Calculated properties

LDA gives Ti3VNiZn [Imm2, #44] (remark: doubtful: it includes the strain energy of another functional's geometry) an enthalpy of mixing ΔH_mix from the P4/mmm end members Ti4NiZn and V4NiZn of 52.60 meV per atom.